First-principles data

Ca2MgNSb (space group P4/mmm) was studied in SCAN+rVV10, where its volume equals 21 Å³ per atom.
Within MS2, In2Se (space group P-3m1) is found to have a density of states within about 0.2 eV of the Fermi level of 0.308 states/eV per atom and a mean Fermi velocity of 8.517 10⁵ m/s.
Within SevenNet-0 (machine-learned potential), HfMoGe (space group Pnma) ((010) biaxial strain, ε = -0.5%) is found to have a lowest optical phonon at the zone centre (negative if imaginary) of 60.33 cm⁻¹.
Within DFT (r2SCAN), ordered MoSi0.5Ge1.5 (space group C2) is found to have a density of 8.215 g/cm³, a mean distance to the nearest neighbour of 2.568 Å, a lattice constant a of 4.743 Å, a lattice constant b of 8.568 Å, a lattice constant c of 4.957 Å and a β of the conventional cell of 118.5 °.